Simulation summary

formula  symmetry  method  mean density of states in a window of roughly ±0.4 eV centred on E$_{F}$ [states/eV per atom]
Pd2GaAl2  C2/m  rev-vdW-DF2  0.243
WGe$_{5}$C$_{6}$  C222  r2SCAN+SOC  0.303